DFT results

- ZB GaAs, Si substituting for Ga neighboring an As monovacancy, charge +1, spin 1/2, about Cs symmetry, nucleus: Si with 3 As at 2.39 Å, part of the defect and with the most spin: HSE06 (remark: this charge is never the stable one) spin density integrated over the atom's Voronoi cell 0.434 electrons, atomic s spin population ρs (PAW sphere) 0.061 electrons, local p-channel spin population (PAW-sphere projection) 0.132 electrons, integrated d spin density inside the atomic PAW sphere -0.001 electrons
- HfO₂ [Pca2₁], Sr substituting for Hf neighboring an O monovacancy, charge +1, spin 1/2, on the O site with 3 Hf at a mean 2.10 Å, about C1 symmetry, nucleus: Hf with 7 O at 2.09 to 2.24 Å, 3.79 Å from the atom with the most spin: PBEsol on HSE06 geometries (remark: this charge is never the stable one; the electron may be partly the host's own) spin density integrated over the atom's Voronoi cell 0.001 electrons
- 4H-SiC [P63mc], C on Si's site next to Mg on Si's site, 4H polytype, charge 0, spin 1, on the hexagonal site of Si and the quasi-cubic site of Si, about C1 symmetry, nucleus: Si with 4 C at 1.82 to 1.89 Å, 1.86 Å from the atom with the most spin: DD-PBE0 on HSE06 geometries (remark: the ground state is unsure) spin density integrated over the atom's Voronoi cell 0.011 electrons
- diamond-cubic Ge [Fd-3m], Ga on Ge's site next to a vacancy of Ge, at the measured lattice, charge -2, spin 1/2, about Cs symmetry, nucleus: Ga with 3 Ge at 2.43 Å, part of the defect, 3.73 Å from the atom with the most spin: r2SCAN on HSE06 geometries (remark: probably depends on the cell's size; sensitive to the k-mesh) spin density integrated over the atom's Voronoi cell 0.001 electrons
- wurtzite AlN, Ca substituting for Al neighboring Hf substituting for Al, charge +1, spin 1/2, about C1 symmetry, nucleus: Ca with 5 N at 2.16 to 2.76 Å, part of the defect, 2.19 Å from the atom with the most spin: HSE06 spin density integrated over the atom's Voronoi cell 0.048 electrons, atomic s spin population ρs (PAW sphere) 0.005 electrons, local p-channel spin population (PAW-sphere projection) 0.015 electrons, integrated d spin density inside the atomic PAW sphere 0.031 electrons
- HfZrO4 [Pc], C on O's site next to Ti on Hf's site, polar orthorhombic phase, Hf and Zr in alternate (001) planes, charge -1, spin 1/2, on the O site with 2 Hf and 1 Zr at a mean 2.11 Å, about C1 symmetry, nucleus: Zr with 6 O at 2.03 to 2.32 Å and 1 C at 2.27 Å, 2.27 Å from the atom with the most spin: HSE06 (remark: this charge is never the stable one) spin density integrated over the atom's Voronoi cell 0.012 electrons, local p-channel spin population (PAW-sphere projection) 0.001 electrons, integrated d spin density inside the atomic PAW sphere 0.005 electrons, f-orbital spin population in the atom's PAW sphere 0.001 electrons
- cubic diamond (C), substitutional Pd impurity, charge 0, spin 1, about C3v symmetry, nucleus: C with 4 C at 1.52 to 1.55 Å, 3.87 Å from the atom with the most spin, mean of 3 alike: r2SCAN on HSE06 geometries spin density integrated over the atom's Voronoi cell 0.019 electrons
- hexagonal La₂O₃ [P3̄m1], N substituting for O neighboring a H interstitial defect, charge +1, spin 1/2, on the O site with 6 La at a mean 2.73 Å, about C1 symmetry, nucleus: La with 6 O at 2.31 to 2.79 Å and 1 N at 2.80 Å, 2.8 Å from the atom with the most spin: r2SCAN on HSE06 geometries (remark: this charge is never the stable one) spin density integrated over the atom's Voronoi cell 0.006 electrons
- hafnon (HfSiO₄), P substituting for Si neighboring a Hf monovacancy, charge 0, spin 1/2, about C1 symmetry, nucleus: Si with 4 O at 1.61 to 1.70 Å, 1.7 Å from the atom with the most spin: DD-PBE0 on HSE06 geometries (remark: this charge is never the stable one) spin density integrated over the atom's Voronoi cell -0.004 electrons
- alpha-quartz SiO₂, N substituting for O neighboring a Li interstitial defect, charge -1, spin 1/2, about C1 symmetry, nucleus: Si with 4 O at 1.66 to 1.74 Å, with the most spin: PBEsol on HSE06 geometries (remark: this charge is never the stable one) spin density integrated over the atom's Voronoi cell 0.451 electrons
- monoclinic ZrO₂, La substituting for Zr neighboring Nb substituting for Zr, charge -1, spin 1/2, about C1 symmetry, nucleus: La with 7 O at 2.27 to 2.45 Å, part of the defect, 3.37 Å from the atom with the most spin: r2SCAN on HSE06 geometries spin density integrated over the atom's Voronoi cell 0.002 electrons
- zinc-blende SiGe, Tc substituting for Si, an ordered alloy, charge 0, spin 1/2, about D2d symmetry, nucleus: Ge with 3 Si at 2.40 to 2.41 Å and 1 Tc at 2.42 Å, 2.42 Å from the atom with the most spin, mean of 4 alike: PBEsol on HSE06 geometries (remark: another electronic state than HSE06's; not a gapped ground state in this method) spin density integrated over the atom's Voronoi cell 0.000 electrons
- α-GaN, Ru substituting for Ga, charge 0, spin 1/2, about Cs symmetry, nucleus: Ru with 4 N at 2.00 to 2.04 Å, part of the defect and with the most spin: r2SCAN on HSE06 geometries spin density integrated over the atom's Voronoi cell 0.663 electrons
- c-Si, substitutional Bi impurity neighboring a monovacancy, charge 0, spin 1/2, about Cs symmetry, nucleus: Si with 3 Si at 2.34 to 2.35 Å and 1 Bi at 2.71 Å, 4.57 Å from the atom with the most spin: DD-PBE0 on HSE06 geometries (remark: the ground state is unsure; may be spin-contaminated) spin density integrated over the atom's Voronoi cell -0.060 electrons
- zinc-blende GaP, Zn substituting for Ga neighboring a P monovacancy, charge +1, spin 1/2, about C3v symmetry, nucleus: Ga with 4 P at 2.36 to 2.39 Å, 3.7 Å from the atom with the most spin, mean of 3 alike: HSE06 (remark: this charge is never the stable one) spin density integrated over the atom's Voronoi cell 0.008 electrons, atomic s spin population ρs (PAW sphere) 0.002 electrons, local p-channel spin population (PAW-sphere projection) 0.004 electrons, integrated d spin density inside the atomic PAW sphere 0.002 electrons
- tetragonal TiSrO₃ [I4/mcm], Al substituting for Ti neighboring F substituting for O, charge +1, spin 1/2, on the O site with 4 Sr and 2 Ti at a mean 2.49 Å, about C1 symmetry, nucleus: F with 1 Al at 2.00 Å, 1 Ti at 2.20 Å and 2 Sr at 2.64 to 2.72 Å, part of the defect, 2.64 Å from the atom with the most spin: r2SCAN on HSE06 geometries (remark: some of the distortion may be the host's own) spin density integrated over the atom's Voronoi cell -0.003 electrons